Formula & Space group & Case & Theory & Remark & Result & measured \\
\hline
Fe3InSn2 & P6/mmm & - & SCAN & not the ground state & net magnetic moment μ 1.07 Bohr magnetons per atom & - \\
ordered ZnS0.625Se0.25Te0.125 & P3m1, no. 156 & (0001) plane strained biaxially by -0.75% & r2SCAN & - & median ħω of optical transitions 6.230 eV; energy relative to the unstrained structure 1.196 meV/atom; average in-plane stress (tensile positive) -1.089 GPa & - \\
Nb2VCr & P4/mmm & - & vdW-DF3-opt1 & - & mean atomic volume 14.9 Å³/atom & - \\
WSc6O12 & R-3, no. 148 & [1-100] axis strained uniaxially by +1% & HSE06 & - & c-axis lattice parameter 8.720 angstrom; density 4.942 g cm⁻³; avg. NN distance rNN 1.997 angstrom; min. O–1NN distance 1.911 angstrom; first-shell O bond distance (max.) 2.236 angstrom; average lateral strain -0.311 % & unstrained WSc6O12 (R-3): a = 9.21, c = 8.73 Å \\
Hf6NO & R-3, no. 148 & at a pressure of 1.5 GPa & PBEsol & - & mean density of states in a window of roughly ±0.2 eV centred on EF 0.502 states/eV per atom & - \\
SnHf3S7Se & P3m1, no. 156 & - & B3PW91 & - & strong optical absorption onset E_onset at 10 μm⁻¹ 3.018 eV; optical reflectance for 589 nm light 24.19 %; refractive index n (λ = 589 nm) 2.936; extinction coefficient at 589 nm 0.000; refractive index n (λ = 193 nm) 3.042; extinction coefficient at 193 nm 1.272 & - \\
Al4NiPt2Co & Cmmm, no. 65 & - & r2SCAN & - & formation energy -0.80 eV/atom & - \\
Sn5S2SeTe2 & R-3m & at 8 GPa & SevenNet-0 (machine-learned potential) & - & mean atomic volume 24.7 Å³/atom & - \\
Nb3SnO8 & P2 & - & PET-OMat-S (machine-learned potential) & - & mean atomic volume 13.3 Å³/atom & - \\
Sn2Au2Y & P4/nmm, no. 129 & - & r2SCAN & - & lowest Γ-point phonon frequency excluding acoustic modes (imaginary reported as negative) -37.31 cm^-1 & - \\
Ni2TaIn & P4/mmm, no. 123 & fixed AlTaNi2 cell & PET-OMat-S (machine-learned potential) & - & c44 143.6 GPa; νH 0.385 & - \\
ordered HgS0.2Se0.2Te0.6 & R3m, no. 160 & - & r2SCAN & - & lattice parameter a 4.512 angstrom; c-axis lattice parameter 55.22 angstrom; density 7.658 g cm⁻³; avg. NN distance rNN 2.714 angstrom & - \\